With rev-vdW-DF2, we obtain for the reaction SiBrCl* → SiCl* + Br* on Si-terminated ZrSi2(021) (axes c < a < b) (remark: not checked against measurements) a ΔE_rxn (species adsorbed separately) of -0.95 eV.
Calculations on an O atom (neighbours Ga at 1.83 Å (which has 5 O), Zn at 2.09 Å (5 O), In at 2.10 Å (6 O)) in amorphous In-Ga-Zn oxide (In:Ga:Zn = 2:3:1) (defect-free, quenched sample 5, 1 eV broadening, energy scale calibrated to ZnO's measured peak) with r2SCAN with a full core hole (remark: not checked against measurements; a learned potential made the glass) yield an absolute height of the 1st of 4 peaks in the oxygen K-edge absorption spectrum of 0.99 Mb, an absolute height of the 2nd of 4 peaks in the oxygen K-edge absorption spectrum of 0.62 Mb, an absolute height of the 3rd of 4 oxygen K-edge absorption peaks of 0.60 Mb and an O K-edge XAS peak cross-section (peak 4 of 4) of 0.40 Mb.
Calculations on the ligand transfer F* + Hhfac → hfac* + HF, which hands hfac to a top Ga atom (originally bonded to 3 N and 3 F) on GaN(0001), with three F for every four top Ga atoms (1.40 nm² cell) with RPBE//r2SCAN+rVV10 (remark: r2SCAN+rVV10 missed its lab check on barriers; a higher saddle may lie on the way; other bonds change too; the polar slab has an unscreened field) yield an activation energy from the adsorbed state of 0.17 eV, a reverse activation energy from the adsorbed products of 0.87 eV and an overall activation energy with desorption included, taken as the largest climb from any state to a later one of 0.73 eV.
Calculations on a surface Pt atom (bonded to 9 Pt, and to N of the adsorbate; 0.1 Å above the adsorbate-free surface's top heavy atom) beside reacted N2O (split into N2 (on Pt) and O (on Pt)) on bare Pt(111) slab (adsorbed at an areal density of 0.94/nm²) with r2SCAN+rVV10 (remark: other products may be lower) yield a Pt-Pt bond length (min) of 2.78 Å, a max. Pt-Pt bond distance of 2.89 Å and a substrate–adsorbate bond distance d(Pt–N) of 1.96 Å.
Calculations on B bound to the N vacancy in ZrN (space group Fm-3m) with r2SCAN+rVV10 on rescaled r2SCAN geometries (remark: not checked against measurements) yield a log10 of the vacancy-to-host-atom ratio at which half of the boron is trapped at 100 °C of -64.4, a log10 of the vacancy-to-host-atom ratio at which half of the boron is trapped at 400 °C of -35.4 and a log10 of the vacancy-to-host-atom ratio at which half of the boron is trapped at 800 °C of -22.0.
With HSE, we obtain for a defect pair of sulfur replacing oxygen and a vacant oxygen site (SO–VO) in monoclinic HfO2 (space group P21/c) (charge -1, spin 1/2, on the O site with 3 Hf at a mean 2.08 Å and the O site with 3 Hf at a mean 2.08 Å, about C1 symmetry, nucleus: Hf with 6 O at 2.03 to 2.30 Å and 1 S at 3.32 Å, 3.87 Å from the atom with the most spin) (remark: hardly checked against measurements for such a metal; this charge is never the stable one; the orbital term is left out, and may be large; the isotropic part lacks core polarization) an isotropic component of the ¹⁷⁷Hf hyperfine tensor of -28.5 MHz and a ¹⁷⁷Hf dipolar HFC A_dip (A∥ = A_iso + 2A_dip) of -1.12 MHz.
With r2SCAN ΔSCF on r2SCAN+rVV10 geometries, we obtain for a C atom (bonded to 3 H and N; C-N 1.43 Å) of intact adsorbed Ta(NMe2)5 on bare monoclinic ZrO2(-111) (coverage 0.75 per nm²) (remark: not checked against measurements; partly dissociated, with a bond stretched by over 18%) a ΔEB(C 1s) relative to C bonded to 3 H and N in the free Ta(NMe2)5 molecule of 0.09 eV, an initial-state part of the C 1s shift (relative to C bonded to 3 H and N in gaseous Ta(NMe2)5) of 1.42 eV and a final-state (screening) part of the C 1s shift (relative to C bonded to 3 H and N in gaseous Ta(NMe2)5) of -1.33 eV.
With r2SCAN+rVV10, we obtain for the band of the bend of GeH bonded to Ge and two Si (2 modes per cell) at the reacting site before the step Si-H* + Hf(NEtMe)4 → Si-Hf(NEtMe)3* + HNEtMe on H-terminated Si0.5Ge0.5(100)-(2×1) (one H per dimer atom) (A_cell = 1.2 nm²) (remark: one random arrangement of the alloy) a harmonic vibrational frequency of the band's lowest mode of 555 cm^-1 and a harmonic wavenumber of the highest mode in the band of 564 cm^-1.
With DD-r2SCAN, we obtain for Zn on Ti's site in tetragonal SrTiO3 (space group I4/mcm) (net spin 0 μB at charge 0 and 1 μB at charge -1) (remark: one charge is never the lowest (negative U); depends on the cell's size; may include a distortion of the host itself) a mass-weighted lattice relaxation ΔQ between the 0 and -1 charge states of 5.27 amu^½ Å and a largest single-atom relaxation between charge states 0 and -1 of 0.93 Å.
With r²SCAN, we obtain for an In atom (bonded to 5 O; 2.90 Å from the defect) at interstitial H (charge -1; as a hydroxyl; nearest metals Zn at 2.5 Å, In at 2.6 Å, In at 2.9 Å, In at 2.9 Å and In at 3.0 Å) in amorphous In-Zn oxide (In:Zn = 5:1) (remark: not checked against measurements; a learned potential made the glass; it may ionize in a larger cell; metals trap two of the electrons, and in HSE06 such forms are almost never as stable as charge +1; without the cell's charged background, about 0.2 eV higher per unit of positive charge; with the core hole its sign may differ) an initial-state In 1s binding energy relative to the average for indium in the defect-free film of 0.15 eV and an initial-state chemical shift of the In 1s XPS binding energy from the same atom's defect-free value of 0.09 eV.
With TASK on r2SCAN geometries, we obtain for substitutionally Ge-doped MgZnO2 (Pmc21), Ge_Mg on 3.12% of the Mg sites, 6.6×10²⁰ cm⁻³ (non-SOC calculation, ordered alloy host at its undoped r2SCAN lattice constants, periodic neutral impurity array) (remark: not checked against measurements) a calculated first moment of the second-lowest in-gap impurity band, measured from the VBM of 1.61 eV, a calculated lower edge of the second-lowest in-gap impurity band relative to the valence band maximum of 1.57 eV, a calculated top of the second-lowest impurity band in the gap above the valence band edge of 1.62 eV, a filling of the second-lowest dopant-induced band in the gap of 100 %, an on-site Ge contribution to the second-lowest impurity band in the forbidden gap of 30 % and a projection onto Ge's neighbours of the second-lowest in-gap impurity band of 56 %.
With harmonic transition-state theory on r2SCAN+rVV10//rev-vdW-DF2, we obtain for the reaction PtCl2(CO)2* → PtCl2(CO)* + CO* on Si-terminated PtSi(011) (axes b < a < c) precovered with 17.7 Pt per nm² (lateral cell area: 1.58 nm²) (remark: the same calculation in rev-vdW-DF2 missed its lab check on clean surfaces' barriers; the surface itself rearranges; may be too fast, as any rise to the separated fragments isn't counted) a common logarithm of the reaction probability per molecule striking the surface from the gas at 300 °C of 0.0.
With r²SCAN, we obtain for an O atom (bonded to 3 Ga and 1 Zn; 3.09 Å from the defect) at interstitial H (charge -1; as a hydroxyl; nearest metals Ga at 2.4 Å, Ga at 2.6 Å, Ga at 2.8 Å, Ga at 2.9 Å and Ga at 3.1 Å) in amorphous ternary oxide containing gallium and zinc in a mole ratio of 2 to 1 (remark: not checked against measurements; a learned potential made the glass; metals trap two of the electrons; without the cell's charged background, about 0.2 eV higher per unit of positive charge; with the core hole its sign may differ) an initial-state O 1s binding energy relative to the average for oxygen in the defect-free film of 0.64 eV and an initial-state chemical shift of the O 1s XPS binding energy from the same atom's defect-free value of 0.11 eV.
With r2SCAN+rVV10, we obtain for the reaction N-AlMeCl* + NH2 → N-AlMe(NH2)* + Cl (ligand's substitution by a radical; following N-H* + AlMe2Cl → N-AlMeCl* + CH4; the grafted Al is bonded to one N and one NH2 of the surface) on NH2/H-terminated AlN(10-10) (one NH2 per surface Al, one H per surface N) (lateral cell size 0.93 nm²) a vacuum-referenced highest occupied level of the unreacted slab of -5.77 eV, a lowest unoccupied eigenvalue of the slab prior to the step (E_vac = 0) of -1.59 eV and a change in the slab's outward dipole per supercell on going from the initial surface to the saddle point of 0.25 e Å.
With r2SCAN+rVV10, we obtain for the etch step (*N)2Si(OH)2 + HF(g) → (*N)SiF(OH)2 + *NH (HF breaking the Si-N back bond; once the site has reacted with 1 H2O; the site also has a dative bond to *NH2) on NH2/NH-terminated β-Si3N4(0001) (6.0 NH2/nm², 6.0 NH/nm²) (1.50 nm² slab model) (remark: this method missed its lab check on barriers; a higher saddle may lie on the way; a lower path may exist; includes the relief of any strain from the step before; other bonds change too) a reverse barrier height of 2.36 eV.
With r2SCAN molecular dynamics, we obtain for the recoil ejection of RuO from the surface of initially bare Ru(0001), then modified (added O: 1.3 per nm²) (kick along the outward normal to the group RuO as a whole with ligands that it shared with its neighbours, which has 9 Ru-Ru and 2 O-Ru bonds to the surface and whose Ru lies 1.09 Å below the highest atom, 0.76 nm² cell at 0 K, one trajectory after a recoil of 10.3 eV, the departing fragment being the kicked atoms with any ligands that hung on them, less any that have broken away) a restoring force acting on the outgoing fragment, t = 14.13 fs of 4.83 eV/Å, a restoring force acting on the outgoing fragment, t = 28.37 fs of 4.08 eV/Å, a restoring force acting on the outgoing fragment, t = 44.06 fs of 4.00 eV/Å, a restoring force acting on the outgoing fragment, t = 64.56 fs of 2.20 eV/Å, a restoring force acting on the outgoing fragment, t = 88.56 fs of 1.33 eV/Å and a restoring force acting on the outgoing fragment, t = 115.56 fs of 4.05 eV/Å.